Simulation summary

Within transition-state theory on optB88-vdW//r2SCAN+rVV10, the reaction MoCl5 → MoCl4* + Cl* at a full inhibitor layer of aniline (bound by aniline → C6H6N* + ½ H2; 2.0 per nm²) on W (110), bare (surface cell area 1.48 nm², p = 10 Pa) (remark: not checked against measurements; an unconfirmed saddle; its electronic state is in doubt; other bonds change too; with estimated vibrations) is found to have a log10 of the reverse rate constant in s⁻¹ (400 °C) of 10.4 and a log10 of the reaction probability per collision (400 °C) of 0.0.